Computed values

Calculations on a neutral Ge vacancy (site 1 of 3) in Ge3Si in P21/m (under +2% of biaxial strain in the (001) plane ({10-10} on the underlying hexagonal axes), 32-atom cell, Ge-rich) with r²SCAN (remark: doubtful: it includes the strain energy of another functional's geometry) yield a defect formation energy of 3.07 eV.
With r²SCAN, we obtain for a Ni_Co^× center in FeCoPtNi in I-4m2, no. 119 (32-atom simulation cell, with respect to the elemental phases) a defect formation energy of -0.09 eV.
Calculations on a v_Ge^× center in Ca3RhGa3Ge2 in P-62m, no. 189 (27-atom simulation cell, with respect to the elemental phases) with HSE (remark: doubtful: it includes the strain energy of another functional's geometry) yield a defect formation energy of 0.97 eV.
Calculations on a v_As^× center (site 1 of 2) in TaNb3As2P2 in C2, no. 5 (32-atom simulation cell, with respect to the elemental phases) with HSE (remark: doubtful: it includes the strain energy of another functional's geometry) yield a defect formation energy of 4.47 eV.
With DFT-LDA, we obtain for an O_i^× center in Cs2Ag2ZrS3Se in P1, no. 1 (36-atom simulation cell, with respect to the elemental phases) (remark: doubtful: it includes the strain energy of another functional's geometry) a defect formation energy of -1.52 eV.
Calculations on an In_i^× center in Y3Pt2AgIn3 in P31m, no. 157 (27-atom simulation cell, with respect to the elemental phases) with PET-OMAD-S (machine-learned potential) yield a defect formation energy of 2.57 eV.
With r²SCAN, we obtain for a v_Hf^× center in TlHfS2F in P21/m, no. 11 (30-atom simulation cell, with respect to the elemental phases) a defect formation energy of 9.79 eV.
With r2SCAN+SOC, we obtain for a Ta_Zr^× center in Hf2Zr2TaSe10 in P-3m1, no. 164 (45-atom simulation cell, with respect to the elemental phases) (remark: doubtful: it includes the strain energy of another functional's geometry) a defect formation energy of 2.14 eV.